Calculated properties

| Compound | Space group | System | Theory | Remark | Result |
|---|---|---|---|---|---|
| intermetallic CuAl₆ | C2/m, no. 12 | (100) slab, slab thickness = 4.4 Å | PBE | - | work function 4.32 eV |
| α-MnTe | - | V_Te×, 36-atom simulation cell, Mn-rich chemical potentials | r2SCAN | doubtful: it includes the strain energy of another functional's geometry | defect formation energy 2.30 eV |
| MoReS4 | Pm | sheet, 2 layers | r²SCAN+rVV10 | - | average DOS within approximately ±0.2 eV of the Fermi level 0.465 states/eV per atom |
| TiWS₂Te₂ | P6̄m2, no. 187 | S_W×, 24-atom supercell | PBE+D3(BJ) | - | average DOS within approximately ±0.4 eV of the Fermi level 0.541 states/eV per atom; spin polarisation near the Fermi level 15.63 %; total spin moment ms of the cell 1.447 μ_B; max. atomic spin moment ms 0.305 μ_B |